Calculated properties

Task: estimate the r2SCAN+D3(BJ)-ATM+SOC result for the stannite-type CuZn₂InS₄(1 0 0) surface (13.6-Å-thick slab).
Answer: ionization energy 5.24 eV